* Na3SmBr6 (space group R-3), Br vacancy (V_Br): r²SCAN+rVV10 with HSE06 band edges (remark: 4f levels left out) charge-state transition level (+/0) referenced to the VBM 4.33 eV, charge-state transition level (+/0) under the CBM 1.26 eV, charge-state transition level (0/−) referenced to the VBM 5.12 eV, charge-state transition level (0/−) under the CBM 0.47 eV
* Cu2CdSiTeSe3 (space group Cm), Se-on-Te antisite (Se_Te), at the allowed chemical potentials that minimize its formation energy: r²SCAN with HSE06 band edges (remark: Its formation energy is below zero at every Fermi level, so either the crystal takes up this defect in bulk, or a competing phase that would limit it isn't listed) defect formation energy ΔH_D,q (q = 0, E_F = E_V) -0.12 eV